Calculated properties

crystal, case, theory, remark, result
Ge(001)-(2×1)-Cl surface, "reaction H2(g) + Cl* → H* + HCl(g) (exchange with a surface group; the two bonds swap partners) at a surface Sn atom next to Ge, 2.56 nm² cell", transition-state theory on rev-vdW-DF2//r²SCAN+rVV10, not checked against measurements, "log10 of the number of barrier crossings per second per free site from the gas at 1 Torr, 300 °C -9.5; log10 of the number of barrier crossings per second per free site from the gas at 1 Torr, 400 °C -7.5; log10 of the number of barrier crossings per second per free site from the gas at 1 Torr, 500 °C -6.0"
"Ru (0001), bare", "reaction [C6H6N]* + Ru(C6H6)(chd) → [C6H6N]Ru(C6H6)* + chd (Ru(C6H6)(chd) = (benzene)(1,3-cyclohexadiene)ruthenium) at a full inhibitor layer of aniline (bound by aniline → C6H6N* + ½ H2; 1.9 per nm²), 1.57 nm² cell", r²SCAN+rVV10, not checked against measurements; a spectator ligand has slipped on or left its metal, energy of the separated products relative to the separated reactants 0.02 eV
T-phase (P42/nmc) HfO2 (101) film with 6 layers of metal ions and vacuum on both sides, "indexed on a 3.6 × 3.6 × 5.2 Å cell, bare, doped with 1 Ti for Hf per 45 Å² cell, dopants in the middle layers", r²SCAN on r²SCAN+rVV10 geometries, not checked against measurements, "dopant solution energy (rutile TiO2 consumed, monoclinic HfO2 formed) 0.182 eV per Ti; vacuum-level step change abs(ΔE_vac(doped) − ΔE_vac(undoped)) 0.01 eV"
"Cu (111), bare", "reaction Et2S2 → C2H5S* + C2H5S* (Et2S2 = diethyl disulfide), 0.88 nm² cell, gas at 10 Pa", transition-state theory on rev-vdW-DF2//r²SCAN+rVV10, this method missed its lab check on sticking probabilities; crowded by its periodic images, "Ea(from adsorbed state, 250 °C) in the Arrhenius rate law 0.14 eV; common logarithm of the forward reaction rate coefficient (per second, from the adsorbed state) at 250 °C 11.7; log10 of the rate constant of the reverse reaction in s⁻¹ at 250 °C -0.1; decadic logarithm of the reaction probability per incident molecule at 250 °C 0.0"
H-covered Ge(111), "reaction Si3H8(g) + H* → SiH3* + Si2H6(g) (exchange with a surface group; the two bonds swap partners) at a surface Ge atom, 1.25 nm² cell", RPBE//r²SCAN+rVV10, not checked against measurements, "energy of adsorption before reaction, with negative values for bound states 0.26 eV; overall reaction energy, from separated reactants to separated products -0.15 eV; reaction energy from separated reactants to adsorbed products, before desorption -0.01 eV; product desorption energy -0.14 eV"
Si-terminated IrSi(011) with one Ir atom 0.6 Å below the surface replaced by S, "axes b < a < c, S relaxes off the site", BEEF-vdW on rescaled rev-vdW-DF2 geometries, "the same calculation in rev-vdW-DF2 missed its lab check on pure metals; reference state: a whole plane shifted sideways, so it may depend on the slab's size", E_segr from a like site at 3.5 Å depth to this site (negative if exothermic) -1.82 eV
"Si0.5Ge0.5(100)-(2×1), with one Cl on each dimer atom", "etch step Cl2(g) → Cl (on the site's neighbour Ge and the site's own Ge) + Cl (on the site's own Ge), with the surface's Ge-Ge parted (the first reaction of Cl2 near the Ge-Si back bond of (*Ge)(*Si)GeCl2; once the site has reacted with 1 Cl2), at a site with one Ge that starts bonded to Cl at 2.18, Cl at 2.27, Si at 2.44 and Ge at 2.52 Å, 1.22 nm² cell", HSE06-D3(BJ)//r²SCAN+rVV10, "includes the strain of a crowded layer; its k-points omit Γ, so the gap may be too wide; one random arrangement of the alloy", "calculated pre-reaction bandgap of the thin slab with surface states 1.84 eV; highest occupied level of the slab relative to the vacuum level before reaction -6.55 eV; vacuum-referenced lowest unoccupied eigenvalue of the slab prior to the step -4.70 eV; calculated gap between the highest occupied and lowest unoccupied levels of the thin slab at the TS, including surface states 1.55 eV; calculated thin-slab energy gap with the products still on the surface, taking surface states into account 1.98 eV"
isolated neutral Si–Re atom pair, "lowest electronic state found, head-on collision, by centre-of-mass energy", scalar-relativistic ωB97M-V, "not checked against measurements; lacks spin-orbit coupling, which matters here", minimum internuclear distance at a collision energy of 1 eV 1.736 Å; minimum internuclear distance at a collision energy of 3 eV 1.663 Å; minimum internuclear distance at a collision energy of 10 eV 1.509 Å; minimum internuclear distance at a collision energy of 30 eV 1.301 Å; minimum internuclear distance at a collision energy of 100 eV 1.035 Å
"free-standing wz-GaN(0001) (bulk space group P6_3mc, thickness of 6 cation layers)", "2×2 cell, with 3 × (F⁻ added on the positive face and H⁺ added on the negative face) per 35 Å² cell", one-shot HSE06 on r²SCAN+rVV10 orbitals and geometries, not checked against measurements, "γ_surf (mean of both faces, relative to the crystal and free HF at 0 K) 0.2 J m⁻²; ΔE vs. bulk WZ (P63mc) + free HF at 0 K 31.1 meV per cation"
reaction Ir(acac)(CO)2* → Ir(CH3C(O)CC(CH3)O)(CO)2* + H* on Ir(111) precovered with 7.4 O per nm², "1.61 nm² cell, acac: acetylacetonate", RPBE//rev-vdW-DF2, "the reactant is unbound in this method, so this means little", "ETS − EIS, with the adsorbed reactant as initial state 1.84 eV"
amorphous indium gallium zinc oxide with an atomic ratio of In:Ga:Zn = 3:1:1, "O atom (bonded to 1 In, 1 Ga and 2 Zn at 1.93 to 2.20 Å), defect-free, quenched sample 2", r²SCAN, such values missed their lab check; a learned potential made the glass, C_Q(¹⁷O) -1.19 MHz; electric field gradient asymmetry parameter 0.77
CsCl-type RuAl(110) with 28.6 O/nm² at its interface with another CsCl-type RuAl(110), "listed from the bottom up, close-packed rows parallel", RPBE, the same calculation in r2SCAN missed its lab check; an idealized interface; the parted faces rebuild; a lower structure may exist, work of separation at the weakest cut 1.64 J m⁻²